Relaxed structures from a DFT study of interstitial H near the interface of orthorhombic Hf0.5Zr0.5O2(100) on amorphous SiO2

They can include metastable forms and reference structures, such as a clean host or a free molecule. Learned potentials proposed many of the starting structures, and made any amorphous part.

A periodic cell (HHf25O174Si37Zr25, net moment 1 μB), relaxed in r2SCAN:
262
Lattice="11.3069 0 0 0.0483 11.343 0 0 0 25.8547" pbc="T T T"
O 9.677 7.997 0.012
O 11.185 10.273 0.029
O 6.729 1.06 0.139
O 2.874 6.009 0.173
O 4.938 7.648 0.232
O 9.302 1.865 0.257
O 0.331 6.78 0.328
O 7.255 8.84 0.259
O 4.879 4.114 0.389
O 2.442 10.921 0.38
Zr 9.104 4.117 0.928
Hf 1.086 4.968 0.932
Zr 2.418 1.842 0.953
Hf 3.549 9.3 1.07
Zr 11.286 8.612 1.194
Hf 5.91 2.771 1.343
Zr 4.643 5.831 1.299
Zr 6.827 10.697 1.275
Hf 10.459 0.61 1.431
Hf 8.225 7.399 1.404
O 8.792 10.733 1.738
O 4.249 1.593 1.781
O 10.909 3.677 1.808
O 6.593 6.193 1.85
O 1.853 8.445 1.883
O 7.683 3.319 2.411
O 2.021 3.413 2.429
O 5.319 10.088 2.42
O 0.931 1.089 2.462
O 8.893 5.606 2.573
O 9.907 7.928 2.565
O 6.482 1.024 2.734
O 3.205 5.587 2.667
O 4.153 7.922 2.665
O 11.03 10.238 2.688
O 0.695 6.117 2.934
O 5.282 4.028 2.99
O 7.477 8.665 2.975
O 3.007 10.724 3.037
O 9.776 1.616 3.101
Zr 4.598 0.51 3.627
Zr 0.252 2.854 3.611
Zr 7.054 5.114 3.643
Zr 2.413 7.329 3.622
Zr 9.26 9.699 3.729
Hf 7.942 1.812 4.016
Hf 3.421 4.078 4.014
Hf 10.3 6.3 4.01
Hf 5.64 8.592 3.974
Hf 1.251 10.885 3.989
O 3.483 1.983 4.46
O 10.315 4.236 4.503
O 5.809 6.529 4.46
O 1.233 8.795 4.501
O 8.071 11.098 4.527
O 0.496 1.286 5.04
O 7.284 3.553 5.051
O 2.744 5.812 5.12
O 9.557 8.093 5.062
O 5.048 10.341 5.058
O 1.664 3.558 5.214
O 8.458 5.829 5.215
O 6.161 1.296 5.326
O 3.93 8.085 5.273
O 10.703 10.383 5.277
O 4.671 4.248 5.71
O 0.175 6.524 5.713
O 6.943 8.811 5.689
O 2.455 11.076 5.733
O 9.155 2.009 5.752
Zr 2.295 1.808 6.29
Zr 9.094 4.083 6.296
Zr 4.561 6.346 6.283
Zr 0.067 8.633 6.279
Zr 6.83 10.895 6.302
Hf 10.355 0.632 6.62
Hf 1.358 5.132 6.646
Hf 8.119 7.422 6.592
Hf 3.634 9.68 6.64
Hf 5.841 2.875 6.663
O 6.421 6.23 7.099
O 1.912 8.552 7.146
O 4.123 1.73 7.204
O 10.938 3.977 7.152
O 8.668 10.82 7.168
O 0.817 1.134 7.623
O 7.606 3.436 7.712
O 3.131 5.659 7.685
O 9.883 7.953 7.652
O 5.396 10.233 7.718
O 8.778 5.692 7.844
O 11.033 10.216 7.846
O 1.991 3.393 7.902
O 4.261 7.978 7.882
O 6.5 1.156 7.972
O 0.742 6.265 8.338
O 7.498 8.547 8.34
O 9.74 1.748 8.402
O 5.223 3.965 8.415
O 3.046 10.82 8.389
Zr 0.167 2.894 8.94
Zr 6.923 5.237 8.908
Zr 2.487 7.407 8.894
Zr 9.202 9.729 8.879
Zr 4.709 0.66 9.003
Hf 10.218 6.416 9.203
Hf 1.207 10.868 9.181
Hf 7.913 1.933 9.331
Hf 5.682 8.708 9.304
Hf 3.408 4.041 9.351
O 5.676 6.633 9.687
O 1.234 8.777 9.712
O 10.279 4.372 9.818
O 8.246 11.264 9.949
O 3.486 1.988 10.002
O 0.546 1.235 10.156
O 2.738 5.811 10.256
O 9.617 8.149 10.251
O 7.272 3.712 10.393
O 8.389 5.998 10.394
O 10.689 10.363 10.37
O 5.024 10.452 10.377
O 1.522 3.556 10.524
O 6.163 1.445 10.607
O 3.852 8.216 10.572
O 6.996 8.966 10.936
O 0.086 6.564 11.049
O 9.124 2.197 11.097
O 4.646 4.3 11.067
O 2.22 10.909 11.092
Zr 8.997 4.3 11.479
Zr 4.44 6.404 11.485
Zr 0.108 8.684 11.45
Zr 2.094 1.682 11.599
Hf 10 0.426 11.653
Zr 6.776 10.98 11.679
Hf 8.219 7.571 11.838
Hf 1.204 5.134 11.938
Hf 5.914 3.059 12.116
Hf 3.512 9.704 12.114
O 6.391 6.375 12.163
O 1.926 8.431 12.405
O 10.792 3.973 12.539
O 8.496 11.05 12.582
O 0.219 1.473 12.654
O 2.934 5.913 12.812
O 3.524 0.873 12.904
O 9.877 8.194 12.878
O 10.997 10.315 12.94
O 2.137 3.322 12.996
O 8.79 5.837 12.984
O 6.149 1.261 13.121
O 7.465 3.843 13.217
O 4.636 7.745 13.201
O 5.237 10.37 13.156
Si 10.823 2.666 13.504
O 7.305 8.295 13.532
O 4.654 3.4 13.626
Si 6.118 7.245 13.585
H 9.427 2.217 13.689
Si 4.853 0.519 13.784
O 0.76 5.846 13.817
Si 10.312 9.291 14.013
O 2.579 9.805 14.004
Si 7.842 5.176 14.15
Si 3.173 3.491 14.261
Si 2.249 6.106 14.337
O 6.526 6.041 14.639
O 0.264 8.684 14.819
O 0.18 2.813 14.942
O 2.925 4.86 15.104
Si 1.834 8.885 15.134
O 9.201 9.628 15.134
O 2.522 7.428 15.208
O 4.802 0.689 15.405
O 2.9 2.345 15.393
O 8.759 4.989 15.468
O 0.441 0.349 16.002
Si 11.259 1.869 16.227
Si 4.122 1.876 16.33
O 9.565 7.364 16.446
O 9.656 1.763 16.51
O 5.092 3.177 16.531
Si 9.256 8.954 16.627
O 1.835 9.584 16.609
Si 9.458 5.774 16.721
O 10.849 5.012 17.072
Si 0.608 10.518 17.129
O 7.541 3.084 17.303
O 0.669 2.654 17.442
O 7.838 9.153 17.431
O 10.51 9.703 17.364
Si 6.078 3.577 17.748
O 3.672 1.443 17.838
Si 8.785 2.208 17.797
O 8.657 5.586 18.097
Si 11.137 3.835 18.168
O 6.128 5.151 18.169
O 0.943 11.292 18.511
O 8.211 0.909 18.561
O 9.774 3.116 18.719
Si 7.12 8.931 18.898
O 5.603 2.716 19.035
Si 7.37 5.822 19.009
O 5.503 9.069 19.178
Si 4.258 1.858 19.312
O 7.353 7.396 19.308
O 0.69 4.371 19.391
O 1.35 6.927 19.721
Si 8.502 0.099 19.926
O 7.828 9.999 19.889
Si 0.361 10.947 19.98
O 4.664 0.519 20.098
O 0.559 9.366 20.108
O 10.119 11.273 20.101
O 3.325 2.686 20.371
O 7.515 5.084 20.433
Si 1.207 5.469 20.413
O 3.117 8.795 20.426
Si 1.595 8.264 20.606
Si 4.729 8.821 20.606
O 2.667 5.114 20.973
O 1.05 0.439 21.131
O 8 0.977 21.167
O 5.123 4.364 21.197
Si 3.612 3.909 21.432
O 5.198 7.458 21.351
Si 4.711 0.179 21.686
Si 6.619 4.64 21.7
O 0.202 5.566 21.681
O 5.14 9.963 21.685
O 1.137 7.963 22.137
O 7.272 3.295 22.288
O 3.303 0.406 22.392
Si 7.27 1.694 22.384
O 5.768 1.11 22.474
Si 1.73 0.651 22.565
O 6.515 5.792 22.837
Si 0.476 6.653 22.854
Si 5.468 7.031 22.895
O 3.43 3.654 23.03
O 1.432 2.135 23.144
O 4.093 6.676 23.656
O 10.416 6.812 23.692
O 1.245 10.926 23.674
O 8.091 1.376 23.752
O 6.164 8.233 23.753
O 1.62 6.201 23.886
Si 2.542 2.851 24.13
Si 2.836 6.945 24.677
O 3.328 1.731 24.974
O 2.661 8.476 25.167
Si 7.926 1.89 25.254
Si 10.188 6.455 25.273
Si 5.872 8.678 25.261
Si 1.14 11.103 25.261
O 1.884 3.588 25.474
O 10.682 4.801 25.506
O 7.439 3.396 25.614
O 5.199 10.104 25.645
O 0.593 1.23 25.782
O 8.638 5.905 25.81

A periodic cell (HHf25O174Si37Zr25, net moment 1 μB), relaxed in r2SCAN:
262
Lattice="11.3069 0 0 0.0483 11.343 0 0 0 25.8547" pbc="T T T"
O 11.187 10.262 0.021
O 6.732 1.056 0.143
O 2.865 6.002 0.143
O 4.93 7.651 0.219
O 9.307 1.868 0.271
O 0.337 6.767 0.303
O 7.256 8.828 0.252
O 4.874 4.105 0.389
O 2.444 10.918 0.365
Zr 2.424 1.832 0.942
Zr 9.114 4.106 0.935
Hf 1.089 4.963 0.938
Hf 3.55 9.303 1.07
Zr 11.298 8.595 1.173
Hf 5.912 2.768 1.344
Zr 4.642 5.834 1.275
Zr 6.839 10.688 1.263
Hf 10.469 0.599 1.425
Hf 8.231 7.386 1.392
O 8.804 10.721 1.727
O 4.26 1.576 1.761
O 10.919 3.672 1.814
O 6.593 6.184 1.842
O 1.86 8.431 1.881
O 0.946 1.074 2.446
O 7.693 3.307 2.415
O 2.034 3.401 2.427
O 5.335 10.07 2.404
O 9.922 7.911 2.548
O 8.897 5.598 2.576
O 6.492 1.01 2.73
O 3.215 5.576 2.652
O 4.164 7.909 2.657
O 11.044 10.221 2.675
O 0.708 6.105 2.925
O 5.295 4.012 2.992
O 7.495 8.651 2.965
O 3.023 10.703 3.004
O 9.792 1.605 3.095
Zr 4.614 0.491 3.608
Zr 0.271 2.84 3.608
Zr 7.064 5.103 3.642
Zr 2.43 7.316 3.618
Zr 9.277 9.679 3.714
Hf 7.956 1.804 4.007
Hf 3.436 4.073 4.007
Hf 10.313 6.286 4.006
Hf 5.659 8.574 3.959
Hf 1.268 10.867 3.968
O 3.506 1.975 4.432
O 10.338 4.225 4.502
O 5.827 6.515 4.459
O 1.254 8.781 4.495
O 8.102 11.089 4.512
O 0.521 1.264 5.014
O 5.079 10.325 5.027
O 7.307 3.547 5.052
O 2.765 5.803 5.122
O 9.582 8.077 5.054
O 1.686 3.545 5.211
O 8.483 5.814 5.223
O 6.193 1.287 5.321
O 3.954 8.069 5.262
O 10.725 10.364 5.259
O 9.177 2.001 5.741
O 4.691 4.235 5.705
O 0.199 6.51 5.707
O 6.976 8.797 5.668
O 2.497 11.065 5.696
Zr 2.35 1.787 6.253
Zr 9.117 4.067 6.295
Zr 4.589 6.331 6.287
Zr 0.087 8.617 6.27
Zr 6.862 10.885 6.285
Hf 10.368 0.61 6.589
Hf 8.134 7.417 6.591
Hf 3.671 9.668 6.615
Hf 5.873 2.87 6.664
Hf 1.374 5.127 6.653
O 6.451 6.217 7.096
O 1.938 8.557 7.133
O 4.168 1.699 7.168
O 10.972 3.951 7.151
O 8.693 10.81 7.157
O 0.849 1.107 7.567
O 7.642 3.425 7.714
O 3.145 5.654 7.703
O 9.909 7.94 7.653
O 5.425 10.223 7.665
O 11.047 10.209 7.823
O 2.05 3.36 7.889
O 8.816 5.667 7.869
O 4.295 7.965 7.859
O 6.554 1.151 7.979
O 0.745 6.247 8.344
O 7.53 8.545 8.32
O 9.786 1.735 8.392
O 5.23 3.957 8.399
O 3.083 10.804 8.374
Zr 0.265 2.781 8.851
Zr 6.967 5.22 8.925
Zr 2.518 7.424 8.885
Zr 9.223 9.74 8.891
Zr 4.776 0.637 8.979
Hf 1.242 10.787 9.142
Hf 10.206 6.449 9.206
Hf 5.715 8.7 9.295
Hf 7.951 1.934 9.368
Hf 3.442 4.051 9.36
O 5.71 6.606 9.697
O 1.21 8.754 9.653
O 10.321 4.284 9.807
O 3.534 1.981 9.98
O 8.315 11.277 9.968
O 0.661 1.183 10.086
O 9.612 8.156 10.248
O 2.734 5.836 10.281
O 5.157 10.45 10.268
O 7.198 3.699 10.357
O 10.729 10.374 10.368
O 8.411 5.956 10.456
O 3.889 8.206 10.531
O 6.203 1.419 10.636
O 1.556 3.568 10.588
H 10.828 4.165 10.632
O 7.047 8.952 10.917
O 0.036 6.541 11.004
O 9.161 2.202 11.14
O 4.638 4.314 11.065
O 2.277 10.841 11.128
Zr 2.192 1.553 11.512
Zr 4.469 6.42 11.46
Zr 0.147 8.674 11.463
Hf 10 0.421 11.659
Zr 8.753 4.224 11.742
Zr 6.752 10.948 11.707
Hf 1.29 5.323 11.898
Hf 8.258 7.562 11.859
Hf 5.927 3.061 12.128
O 6.377 6.425 12.212
O 1.842 8.227 12.299
Hf 3.369 9.517 12.331
O 10.853 4.045 12.443
O 0.278 1.522 12.58
O 8.482 11.129 12.603
O 3.047 5.86 12.895
O 9.908 8.213 12.894
O 3.477 1.038 12.976
O 10.993 10.36 12.96
O 8.715 5.918 13.15
O 5.16 10.434 13.111
O 6.109 1.296 13.16
O 4.603 7.844 13.162
O 1.887 3.342 13.254
Si 0.268 2.928 13.358
O 7.325 3.948 13.433
O 7.27 8.426 13.481
O 4.53 3.456 13.607
Si 6.094 7.373 13.582
Si 4.801 0.556 13.799
O 0.811 5.904 13.798
Si 10.341 9.314 14.032
O 2.69 9.898 14.178
Si 7.73 5.304 14.304
Si 3.157 3.549 14.394
Si 2.285 6.168 14.374
O 6.435 6.24 14.723
O 11.012 2.74 14.814
O 0.303 8.746 14.843
O 9.196 9.62 15.135
O 2.868 4.912 15.215
O 2.543 7.491 15.238
Si 1.87 8.975 15.204
O 4.76 0.715 15.426
O 2.85 2.382 15.483
O 8.598 5.074 15.637
O 0.36 0.337 15.94
Si 11.061 1.816 16.141
Si 4.094 1.874 16.381
O 9.51 1.623 16.547
O 9.529 7.408 16.535
O 5.052 3.192 16.571
Si 9.206 8.998 16.649
O 1.777 9.613 16.712
Si 9.413 5.827 16.825
O 10.814 5.049 17.066
Si 0.536 10.565 17.138
O 0.558 2.674 17.251
O 7.501 3.078 17.348
O 7.776 9.194 17.44
O 10.435 9.766 17.394
Si 8.72 2.171 17.841
Si 6.049 3.597 17.783
O 3.664 1.427 17.887
Si 11.104 3.822 18.103
O 6.138 5.17 18.189
O 8.701 5.6 18.244
O 0.767 0.071 18.493
O 8.139 0.908 18.645
O 9.767 3.083 18.689
Si 7.065 8.941 18.906
O 5.568 2.752 19.075
Si 7.357 5.832 19.071
O 5.448 9.068 19.18
O 0.696 4.312 19.326
O 7.313 7.411 19.318
Si 4.25 1.859 19.356
O 1.27 6.895 19.668
O 7.763 9.982 19.928
Si 8.453 0.07 19.984
O 0.597 9.39 19.996
Si 0.316 10.964 19.965
O 4.701 0.534 20.139
O 10.066 11.209 20.163
O 3.293 2.67 20.402
Si 1.165 5.432 20.36
O 3.086 8.701 20.425
O 7.474 5.095 20.495
Si 1.541 8.233 20.547
Si 4.691 8.785 20.609
O 2.633 5.114 20.925
O 1.011 0.437 21.125
O 7.967 0.95 21.223
O 5.078 4.378 21.217
O 5.214 7.437 21.347
Si 3.567 3.92 21.434
O 0.176 5.519 21.645
Si 4.69 0.156 21.719
Si 6.57 4.627 21.744
O 5.063 9.929 21.7
O 1.018 7.957 22.062
O 7.197 3.266 22.317
O 3.269 0.418 22.38
Si 7.234 1.666 22.433
Si 1.696 0.652 22.556
O 5.752 1.04 22.555
Si 0.432 6.628 22.808
O 6.475 5.769 22.89
Si 5.455 7.031 22.9
O 3.37 3.684 23.032
O 1.396 2.132 23.141
O 4.066 6.707 23.642
O 10.382 6.762 23.668
O 6.164 8.233 23.746
O 1.226 10.918 23.662
O 8.102 1.376 23.774
O 1.599 6.231 23.837
Si 2.506 2.849 24.124
Si 2.805 6.955 24.659
O 3.311 1.729 24.951
O 2.634 8.48 25.169
Si 1.139 11.094 25.25
Si 7.932 1.89 25.271
Si 10.186 6.433 25.259
Si 5.872 8.678 25.253
O 1.868 3.579 25.478
O 10.684 4.785 25.508
O 7.439 3.394 25.626
O 5.203 10.105 25.636
O 0.591 1.22 25.773
O 8.639 5.887 25.809
O 9.681 7.98 25.849

A periodic cell (HHf25O174Si37Zr25, net moment 1 μB), relaxed in r2SCAN:
262
Lattice="11.3069 0 0 0.0483 11.343 0 0 0 25.8547" pbc="T T T"
O 9.68 7.995 0.005
O 11.182 10.273 0.032
O 6.725 1.068 0.148
O 2.871 6.01 0.159
O 4.939 7.65 0.218
O 7.258 8.841 0.245
O 9.301 1.883 0.281
O 0.337 6.783 0.316
O 4.871 4.117 0.391
O 2.44 10.922 0.373
Zr 9.107 4.124 0.941
Hf 1.088 4.975 0.944
Zr 2.415 1.844 0.951
Hf 3.551 9.3 1.055
Zr 11.288 8.609 1.191
Hf 5.905 2.779 1.349
Zr 4.64 5.839 1.292
Zr 6.829 10.696 1.267
Hf 10.459 0.612 1.436
Hf 8.225 7.402 1.396
O 8.795 10.739 1.731
O 4.248 1.594 1.769
O 10.91 3.687 1.822
O 6.593 6.195 1.846
O 1.857 8.446 1.874
O 7.684 3.32 2.419
O 2.02 3.415 2.429
O 5.312 10.088 2.396
O 0.932 1.091 2.466
O 8.892 5.61 2.577
O 4.158 7.916 2.647
O 9.906 7.927 2.558
O 6.481 1.025 2.731
O 3.196 5.59 2.657
O 11.031 10.238 2.688
O 0.694 6.123 2.933
O 5.28 4.034 2.991
O 7.479 8.678 2.956
O 3.003 10.723 3.032
O 9.783 1.618 3.11
Zr 4.593 0.514 3.616
Zr 0.256 2.854 3.617
Zr 7.057 5.117 3.643
Zr 2.418 7.335 3.618
Zr 9.266 9.697 3.724
Hf 7.944 1.812 4.014
Hf 3.416 4.084 4.01
Hf 10.302 6.302 4.015
Hf 5.643 8.594 3.951
Hf 1.25 10.887 3.988
O 3.476 1.99 4.44
O 10.32 4.234 4.511
O 5.818 6.534 4.456
O 1.226 8.795 4.491
O 8.079 11.098 4.509
O 7.289 3.554 5.047
O 5.056 10.339 5.026
O 0.496 1.29 5.053
O 2.744 5.819 5.122
O 9.565 8.095 5.055
O 1.666 3.564 5.22
O 8.466 5.827 5.218
O 3.934 8.085 5.245
O 6.174 1.294 5.311
O 10.709 10.392 5.284
O 4.673 4.259 5.701
O 0.171 6.519 5.721
O 6.955 8.808 5.664
O 2.454 11.081 5.722
O 9.155 2.004 5.773
Zr 2.296 1.812 6.29
Zr 9.104 4.078 6.3
Zr 4.57 6.353 6.277
Zr 0.069 8.635 6.283
Zr 6.848 10.887 6.277
Hf 10.367 0.63 6.637
Hf 5.841 2.882 6.635
Hf 8.116 7.423 6.588
Hf 3.64 9.68 6.605
Hf 1.365 5.138 6.659
O 4.137 1.723 7.135
O 6.427 6.22 7.099
O 1.93 8.524 7.108
O 10.939 3.974 7.176
O 8.681 10.829 7.152
O 9.89 7.94 7.638
O 0.825 1.147 7.657
O 7.606 3.431 7.7
O 3.148 5.664 7.698
O 5.398 10.236 7.655
O 4.29 7.983 7.849
O 6.505 1.175 7.946
O 2 3.408 7.907
O 8.767 5.68 7.854
O 11.034 10.227 7.857
O 7.51 8.561 8.312
O 5.236 3.953 8.413
O 0.751 6.245 8.359
O 3.04 10.792 8.365
O 9.736 1.763 8.483
Zr 6.921 5.215 8.918
Zr 2.52 7.437 8.876
Zr 9.192 9.742 8.898
Zr 4.7 0.643 8.959
Zr 0.2 2.893 8.969
Hf 10.204 6.41 9.168
Hf 1.217 10.854 9.203
Hf 7.865 1.91 9.278
Hf 5.694 8.734 9.278
Hf 3.416 4.032 9.357
O 1.202 8.759 9.627
O 5.709 6.636 9.677
O 10.243 4.303 9.848
O 3.477 1.972 9.858
O 8.177 11.268 9.862
O 0.489 1.229 10.218
O 9.621 8.14 10.218
O 2.74 5.849 10.281
O 5.145 10.478 10.281
O 7.366 3.687 10.42
O 8.397 6.011 10.418
O 10.709 10.335 10.402
O 3.908 8.234 10.523
O 6.168 1.488 10.634
O 1.561 3.599 10.588
O 7.051 8.981 10.92
O 4.7 4.346 11.029
O 11.301 6.512 11.029
O 2.252 10.808 11.099
O 9.086 2.165 11.44
Zr 0.19 8.61 11.438
Zr 9.044 4.391 11.54
Zr 4.468 6.455 11.451
Zr 2.22 1.611 11.591
Zr 6.781 10.979 11.657
Hf 10.279 0.374 11.761
Hf 8.249 7.61 11.828
Hf 1.287 5.281 11.868
H 8.458 1.865 12.123
Hf 5.869 3.081 12.105
O 6.412 6.429 12.159
O 1.894 8.21 12.267
Hf 3.385 9.576 12.304
O 10.886 4.018 12.53
O 8.563 11.206 12.493
O 0.335 1.515 12.782
O 3.065 5.817 12.869
O 9.915 8.215 12.875
O 3.514 0.912 13
O 8.798 5.871 13.028
O 11.078 10.312 13.012
O 6.142 1.295 13.144
O 5.248 10.388 13.11
O 7.465 3.862 13.224
O 4.639 7.797 13.179
O 1.931 3.36 13.298
Si 0.319 2.954 13.483
O 7.318 8.348 13.527
O 4.57 3.447 13.616
Si 6.129 7.301 13.569
Si 4.865 0.503 13.801
O 0.842 5.884 13.796
Si 10.384 9.251 14.048
Si 7.815 5.2 14.166
O 2.701 9.874 14.163
Si 2.323 6.146 14.35
Si 3.197 3.546 14.419
O 6.5 6.084 14.624
O 0.338 8.666 14.848
O 11.083 2.799 14.95
O 9.242 9.607 15.135
O 2.925 4.915 15.224
O 2.597 7.464 15.219
Si 1.908 8.935 15.19
O 4.816 0.685 15.428
O 2.885 2.356 15.479
O 8.696 5.006 15.502
O 0.382 0.325 15.979
Si 11.094 1.802 16.225
Si 4.127 1.836 16.374
O 5.067 3.169 16.547
O 9.542 7.365 16.467
O 9.533 1.602 16.603
Si 9.242 8.957 16.64
Si 9.423 5.778 16.744
O 1.815 9.579 16.694
O 10.813 5.008 17.068
Si 0.579 10.521 17.145
O 7.508 3.092 17.322
O 0.57 2.629 17.372
O 7.814 9.162 17.433
O 10.482 9.706 17.393
Si 6.048 3.594 17.761
O 3.69 1.401 17.88
Si 8.706 2.18 17.863
Si 11.092 3.816 18.149
O 8.643 5.582 18.128
O 6.102 5.17 18.161
O 0.895 11.34 18.507
O 8.077 0.941 18.671
O 9.736 3.1 18.724
Si 7.093 8.927 18.9
Si 7.343 5.821 19.02
O 5.575 2.751 19.057
O 5.478 9.072 19.181
Si 4.263 1.853 19.349
O 7.325 7.393 19.308
O 0.671 4.343 19.36
O 1.299 6.916 19.697
O 7.808 9.965 19.912
Si 8.456 0.074 19.977
Si 0.329 10.961 19.974
O 4.716 0.536 20.142
O 0.556 9.382 20.08
O 10.081 11.27 20.075
O 3.301 2.668 20.389
O 7.48 5.069 20.436
Si 1.173 5.453 20.385
O 3.095 8.755 20.415
Si 1.562 8.252 20.58
Si 4.704 8.804 20.607
O 2.639 5.107 20.938
O 0.999 0.449 21.138
O 5.088 4.367 21.204
O 7.986 0.897 21.26
O 5.197 7.445 21.343
Si 3.577 3.911 21.432
Si 4.698 0.165 21.723
Si 6.588 4.621 21.704
O 0.182 5.545 21.666
O 5.091 9.941 21.701
O 1.09 7.956 22.108
O 7.227 3.262 22.275
O 3.269 0.409 22.376
Si 7.244 1.665 22.434
Si 1.699 0.657 22.564
O 5.751 1.065 22.555
O 6.501 5.773 22.841
Si 0.457 6.638 22.836
Si 5.464 7.022 22.89
O 3.39 3.671 23.03
O 1.404 2.139 23.146
O 4.086 6.677 23.645
O 10.403 6.792 23.684
O 6.169 8.223 23.741
O 1.224 10.928 23.673
O 8.1 1.393 23.784
O 1.613 6.206 23.862
Si 2.515 2.855 24.131
Si 2.826 6.945 24.663
O 3.309 1.733 24.963
O 2.658 8.477 25.154
Si 5.875 8.678 25.247
Si 7.926 1.904 25.281
Si 10.188 6.451 25.27
Si 1.134 11.104 25.262
O 1.871 3.59 25.481
O 10.683 4.801 25.516
O 7.434 3.408 25.631
O 5.202 10.105 25.625
O 0.587 1.23 25.785
O 8.638 5.904 25.81
